First-principles data

* Co9Te16 in P2/m, #10: DFT (r2SCAN) volume per atom 22.3 Å^3/atom
* InAl2SnSe6 in C2/c: r²SCAN+rVV10 In-5s N(E_F) per eV per In atom 0.033, In-5p N(E_F) per eV per In atom 0.014, Al-3p N(E_F) per eV per Al atom 0.065, Sn-5s N(E_F) per eV per Sn atom 0.60, Sn-5p N(E_F) per eV per Sn atom 0.040, Se-4p N(E_F) per eV per Se atom 0.21
* C6H7ClN2O2 in P-1, #2: r²SCAN+rVV10 B_0 19 GPa
* Mg14YSb in Amm2, #38: DFT (r2SCAN) electric field gradient V_zz at Y -1.50 ×10²¹ V/m², Y quadrupolar asymmetry parameter η_Q 0.99, electric field gradient V_zz at Sb -19.0 ×10²¹ V/m², Sb quadrupolar asymmetry parameter η_Q 0.63, magnitude of e²qQ/h at the Sb site 250 MHz, Sb NQR frequency ν_NQR (highest line) 70.2 MHz